According to r2SCAN+rVV10, ordered Ba₁.₅Ca₀.₅LaTe₃ (#12) has an incompressibility of 42 GPa.

At the r2SCAN level, La₂RuPd (#38) shows an incompressibility of 68 GPa.

According to r2SCAN, Cu₄MnSe₄ (#121) has an incompressibility of 68 GPa.

According to r2SCAN, HfTi₂Pd₄As₄ (#6) has an incompressibility of 138 GPa.